{"compound": "amorphous Si28B24N54C8H10 cell representing SiBCN with 8 at.% H", "system": "reaction B-N + NH3 → B-NH2 + H-N of one molecule with one B-N bond, at a 1.45 Å bond chosen as representative, where the B under attack is bound to 2 N and 1 C and the departing N to 1 B and 2 Si, that N having back bonds at 104° and 116° to the bond", "method": "r²SCAN on r²SCAN+rVV10 geometries", "remark": "not checked against measurements; the glass is a bond-switching model; other bonds change too; this glass's gap and easiest reactions may be those of defects", "encounter complex energy relative to the infinitely separated molecule and glass [eV]": -1.02}
{"compound": "BaPt5", "space_group": "P6/mmm", "system": "geometry optimized at the r²SCAN level", "method": "DFT-r2SCAN", "ρ₀λ product along a (constant mean free path approximation) [×10⁻¹⁶ Ω m²]": 17.1, "ρ₀λ product along c (constant mean free path approximation) [×10⁻¹⁶ Ω m²]": 10.5, "ρλ product (constant mean free path, from the direction-averaged conductivity) [×10⁻¹⁶ Ω m²]": 14.2}